Simulation summary

## Rb5PdAuO2 (P4/mmm)
r2SCAN+rVV10 results
ε$_2$^inter(3 eV): 0.99
ε$_2$^inter(5 eV): 3.2

## GePd$_2$SiY (No. 107)
r2SCAN results
ε$_2$^inter(0.5 eV): 37
ε$_2$^inter(0.75 eV): 35
ε$_2$^inter(1 eV): 27
ε$_2$^inter(1.25 eV): 19
ε$_2$^inter(1.5 eV): 14
ε$_2$^inter(2 eV): 10

## Ti5Si3 (P63/mcm)
r2SCAN results
ε$_2$^inter(0.5 eV): 43
ε$_2$^inter(0.75 eV): 36
ε$_2$^inter(1 eV): 31
ε$_2$^inter(1.25 eV): 29
ε$_2$^inter(1.5 eV): 32
ε$_2$^inter(2 eV): 24

## BaGa$_2$Pt$_3$ (No. 191)
r2SCAN results
ε$_2$^inter(3 eV): 5.6
ε$_2$^inter(5 eV): 6.2